Computed values

formula	system	method	remark	isotropic Si-29 hyperfine coupling constant of the atom with the largest spin density, charge state 0 [MHz]
Si vacancy with added 3 H near the interface of SiO2 on Si(001) (model 3)	depth in Si = 3.4 Å, relative to interface 1	HSE06	one site in one model; this method missed its lab check	-295.3
near-interfacial nitrogen vacancy in the Si3N4/Si(001) system	distance to interface 2 = 0.2 Å, in a-Si3N4, Si coordination number 3	HSE06	one site in one model; this method missed its lab check	-301.8